Calculated properties

At the r²SCAN+U level, calcite-type FeBO$_{3}$ shows a theoretical least direct gap of 2.63 eV.